DFT results

Crystal & Symmetry & System & Method & Remark & Result \\
\hline
RbZr6O12 & R-3 & - & PBEsol & - & bulk modulus 116 GPa \\
Al1 In2 Ni2 & P-3m1 & (0001) face, non-spin-polarized & PBEsol & - & surface energy 1.18 J/m2 \\
Ga14 La3 Pb2 & I4/mmm & - & r²SCAN & - & shear modulus 18 GPa; Young's modulus 47 GPa \\
Al1 In3 N4 & Pmn21 & - & DD-RSH-CAM with spin-orbit coupling & - & computed excess of the least direct gap over the band gap by DD-RSH-CAM 0.00 eV \\
CaZr12C8O8 & R-3m & - & r²SCAN & - & magnetic moment 0.00 μB/atom \\
N2 Nb1 Ti1 & R-3m & - & r²SCAN & - & magnetic moment 0.00 μB/atom \\
ThCr2Si2-type BaNi2As2 & - & (105) face, non-spin-polarized & r²SCAN & - & surface energy 0.68 J/m2 \\
GaO(NH2) & P2 & - & r²SCAN+rVV10 & - & formation energy -0.95 eV/atom \\
Au1 C1 Hf2 & Pmmn & - & r²SCAN & - & formation energy -0.76 eV/atom \\
Mn2 Ni2 Sn3 & Pnma & (001) face, slab: large & RPBE & - & adsorption energy of H by RPBE -0.41 eV; adsorption energy of S by RPBE -1.16 eV; adsorption energy of H less that of S by RPBE 0.75 eV \\
Ba4Zn2O & P4/nmm & (001) surface & r²SCAN & on the first side of (001), N next to Ba, H to Ba and O & barrier to splitting adsorbed NH3 in r2SCAN 0.06 eV; transition-state energy for splitting NH3 in r2SCAN -0.41 eV \\
Ge3 Te1 Zr5 & C2/c & - & a learned potential, harmonic, on a structure that the potential relaxed and DFT didn't & - & lowest optical phonon at Γ (negative if imaginary) by a learned potential 58 cm⁻¹; highest phonon at Γ without the LO shift by a learned potential 284 cm⁻¹; lowest phonon among the waves that double the cell (negative if imaginary) by a learned potential 31 cm⁻¹; most imaginary phonon (negative, or 0 if there is none) by a learned potential 0 cm⁻¹; top of the phonon spectrum by a learned potential 284 cm⁻¹; mean phonon frequency by a learned potential 172 cm⁻¹ \\
Ge9Se2 & P-3m1 & - & r²SCAN & - & electronic permittivity by r2SCAN 17.17 \\
La4GeTe4 & Cmce & - & r²SCAN+D4 & - & bulk modulus 53 GPa \\
O4 Ta2 Zn1 & P63/mmc & - & r²SCAN & - & magnetic moment 0.00 μB/atom \\
LuCdAsSe & P63mc & - & r²SCAN+rVV10 & - & shear modulus 24 GPa; Young's modulus 65 GPa \\